## Mg₄Sc₆HfZr in #139
r2SCAN results
computed E_gap: 0.00 eV

## Au₅SnAs₂ in #71
r²SCAN+rVV10 results
volume: 19.6 Å3/atom